First-principles data

In3Ga2P3As2 in R3m, (11-20) surface, 6.1 Å film by PBEsol → ionization energy 5.1 eV
triclinic TiGeSi2N4O2 in No. 1 by PBE → volume 14 Å³/atom